{"formula": "AlPdZr2", "case": "(110)-cut slab, ~11 Å thick, outermost Al replaced by In", "xc": "DFT-LDA", "D(E) averaged from about 0.2 eV below to about 0.2 eV above E_F [states/eV per atom]": 0.772}
{"formula": "tetragonal AgRhMg6", "sg": "I4/mmm", "case": "(100) face, 9.1 Å thick film", "xc": "r²SCAN", "D(E) averaged from about 0.2 eV below to about 0.2 eV above E_F [states/eV per atom]": 0.440}
{"formula": "monoclinic SnPd2BaSb", "sg": "P2_1/m", "xc": "r²SCAN", "remark": "doubtful", "D(E) averaged from about 0.2 eV below to about 0.2 eV above E_F [states/eV per atom]": 0.444}
{"formula": "orthorhombic InAg4Au", "sg": "Cmmm", "xc": "GGA-PBEsol", "D(E) averaged from about 0.2 eV below to about 0.2 eV above E_F [states/eV per atom]": 0.287}
{"formula": "SnAgPd4", "case": "(100)-cut slab, approximately 8 Å thick, indexed in the ordered unit cell, with Ni on the outermost Pd sites", "xc": "HSE12", "D(E) averaged from about 0.2 eV below to about 0.2 eV above E_F [states/eV per atom]": 0.216, "electron spin polarization in an energy window around E_F [%]": 20.30, "largest local spin magnetic moment μ_spin [μ_B]": 0.967}
{"formula": "tetragonal Ni2PtMo", "sg": "I4/mmm", "xc": "HSE", "D(E) averaged from about 0.2 eV below to about 0.2 eV above E_F [states/eV per atom]": 0.540, "Fermi-surface average of v_F [10⁵ m/s]": 5.019}
{"formula": "orthorhombic In2PdSc", "sg": "Cmcm", "case": "(001) face, 14.5 Å thick film", "xc": "HSE12s", "D(E) averaged from about 0.2 eV below to about 0.2 eV above E_F [states/eV per atom]": 0.356}
{"formula": "orthorhombic AlNb5", "sg": "Cmmm", "case": "(010) face, 13.6 Å thick film", "xc": "BEEF-vdW", "D(E) averaged from about 0.2 eV below to about 0.2 eV above E_F [states/eV per atom]": 1.055}
{"formula": "Ni7In3", "sg": "C2/m", "case": "(100) surface, 6.5 Å film", "xc": "OFR2", "D(E) averaged from about 0.2 eV below to about 0.2 eV above E_F [states/eV per atom]": 1.132}
{"formula": "orthorhombic Al2CuPtRu2", "sg": "Cmmm", "case": "(100) face, 8.3 Å thick film", "xc": "DFT-LDA", "D(E) averaged from about 0.2 eV below to about 0.2 eV above E_F [states/eV per atom]": 1.019}
{"formula": "tetragonal Sn6Co4Ca", "sg": "I-42m", "case": "(001) face, 13.9 Å thick film", "xc": "BLYP", "D(E) averaged from about 0.2 eV below to about 0.2 eV above E_F [states/eV per atom]": 0.585}
{"formula": "tetragonal In4AgRh5", "sg": "P4/mmm", "xc": "r2SCAN+rVV10", "D(E) averaged from about 0.2 eV below to about 0.2 eV above E_F [states/eV per atom]": 0.341}
{"formula": "orthorhombic MoHfN2", "sg": "Pnma", "case": "(100) face, 5.4 Å thick film", "xc": "r²SCAN", "D(E) averaged from about 0.2 eV below to about 0.2 eV above E_F [states/eV per atom]": 0.378}
{"formula": "monoclinic Nb2NiS4Se2", "sg": "C2/m", "xc": "HSE06+D3(BJ)", "D(E) averaged from about 0.2 eV below to about 0.2 eV above E_F [states/eV per atom]": 0.142}
{"formula": "tetragonal Al3Zn", "sg": "P4/mmm", "case": "(110) face, 10.0 Å thick film", "xc": "rMS-RPBEl", "remark": "doubtful", "D(E) averaged from about 0.2 eV below to about 0.2 eV above E_F [states/eV per atom]": 0.338}
{"formula": "monoclinic FeSc5", "sg": "C2/m", "case": "(100) face, 15.3 Å thick film", "xc": "r²SCAN", "D(E) averaged from about 0.2 eV below to about 0.2 eV above E_F [states/eV per atom]": 1.120}
{"formula": "MnAlSi", "sg": "P4/nmm", "case": "(001) surface, 22.8 Å film", "xc": "HSE", "D(E) averaged from about 0.2 eV below to about 0.2 eV above E_F [states/eV per atom]": 0.287, "electron spin polarization in an energy window around E_F [%]": 7.99, "largest local spin magnetic moment μ_spin [μ_B]": 3.328}
{"formula": "tetragonal CrGeO4", "sg": "I4_1md", "case": "(110) face, 6.6 Å thick film", "xc": "GGA-PBEsol", "D(E) averaged from about 0.2 eV below to about 0.2 eV above E_F [states/eV per atom]": 0.322, "electron spin polarization in an energy window around E_F [%]": 100, "largest local spin magnetic moment μ_spin [μ_B]": 2.082}
{"formula": "rhombohedral Pd3Hf", "sg": "R-3m", "case": "(0001) face, 11.5 Å thick film", "xc": "r2SCAN+D3(BJ)", "D(E) averaged from about 0.2 eV below to about 0.2 eV above E_F [states/eV per atom]": 0.213}
{"formula": "Au4HfSc", "case": "(010)-cut slab, t_film ≈ 9 Å, surface ∥ parent {100}_tet, Pt replacing the outermost Au", "xc": "HSE", "D(E) averaged from about 0.2 eV below to about 0.2 eV above E_F [states/eV per atom]": 0.483}
{"formula": "MgYPt2", "sg": "Fm-3m", "case": "(110) surface, 7.0 Å film", "xc": "mBEEF", "remark": "doubtful", "D(E) averaged from about 0.2 eV below to about 0.2 eV above E_F [states/eV per atom]": 0.277}
{"formula": "rhombohedral ZnAu4LaMg2", "sg": "R-3m", "case": "(10-10) face, 5.2 Å thick film", "xc": "r²SCAN", "D(E) averaged from about 0.2 eV below to about 0.2 eV above E_F [states/eV per atom]": 0.488}
{"formula": "tetragonal In5Hf4Mg", "sg": "P4/mmm", "case": "(101) face, 12.2 Å thick film", "xc": "HISS", "D(E) averaged from about 0.2 eV below to about 0.2 eV above E_F [states/eV per atom]": 0.512}
{"formula": "tetragonal rutile VO2", "case": "(101) face, 4.8 Å thick film", "xc": "r²SCAN", "D(E) averaged from about 0.2 eV below to about 0.2 eV above E_F [states/eV per atom]": 0.222, "electron spin polarization in an energy window around E_F [%]": 100, "largest local spin magnetic moment μ_spin [μ_B]": 0.898}